First-principles data

formula & symmetry & system & theory & remark & formation energy E_f [eV] \\
\hline
CsMnVCl6 & P312 & O_i (q = 0), 27-atom supercell, referenced to the pure elements & GAM & doubtful: it includes the strain energy of another functional's geometry & 2.4 \\
CuInAl4O8 & F-43m & F_i (q = 0), 28-atom supercell, referenced to the pure elements & PBEsol+D3 & doubtful: it includes the strain energy of another functional's geometry & -0.5 \\
EuGa2Al2 & I4/mmm & neutral Ga-on-Al antisite, 25-atom cell, from the pure elements & DFT (PBEsol) & - & 0.0 \\
Sc4AuGa3 & P4/mmm & neutral Au-on-Ga antisite (site 1 of 2), 32-atom cell, from the pure elements & r2SCAN meta-GGA & doubtful & -0.5 \\